Computed values

B2 MgAg (Pm-3m), +3% biaxial strain in the (001) plane / PBE / DOS near E$_F$ (about ±0.2 eV): 0.293 states/eV per atom / Fermi velocity averaged over the Fermi surface: 12.48 10⁵ m/s / strain energy per atom: 7.161 meV atom⁻¹ / average in-plane stress (σ$_{xx}$ + σ$_{yy}$)/2 (tensile > 0): 2.454 GPa
rhombohedral AgLiSb$_2$F$_{12}$ (R$\bar{3}$m, rhombohedral), at 7.5 GPa / PBEsol / calculated E$_{gap}$: 1.6 eV
orthorhombic PtNiGe$_2$ (Pmn2$_1$, orthorhombic), +0.5% (001) biaxial strain / PBEsol / volume: 15 Å³/atom
hexagonal Sc$_5$Al$_3$N$_8$ (P$\bar{6}$m2, hexagonal) / r2SCAN / electron band mass: 0.61 m_e